Calculated properties

a mean-field microkinetic model on rev-vdW-DF2 (worse than guessing on published processes) predicts that thermal TiSi2 ALD on Si-terminated C49-TiSi2(021) (a < c < b) using TiBr4/SiH4 cycles (doses: 10 Pa for 2 s then 100 Pa for 10 s, with 5 s purges) (remark: this model missed its lab check; some by-products' volatility is assumed; no growth of TiSi2; that may be false, as this functional puts deposition too far uphill) has a net Si growth per cycle (200 °C) of 0.055 atoms/nm² and a net Ti growth per cycle (200 °C) of 0.027 atoms/nm². a mean-field microkinetic model on optB88-vdW//rev-vdW-DF2 (worse than guessing on published processes) predicts that thermal atomic layer deposition of WSi2 from WF6 followed by SiH4 on the Si-terminated (112) surface of tetragonal WSi2 (doses: 10 Pa for 2 s then 100 Pa for 10 s, with 5 s purges) (remark: this model missed its lab check; some by-products' volatility is assumed; saturation is unsure, as dense layers rebuild the surface; no growth of WSi2; that may be false, as this functional puts deposition too far uphill) has a net Si growth per cycle (100 °C) of 0.00 atoms/nm², a net W growth per cycle (100 °C) of 0.00 atoms/nm², a net Si growth per cycle (200 °C) of 0.00 atoms/nm² and a net W growth per cycle (200 °C) of 0.019 atoms/nm².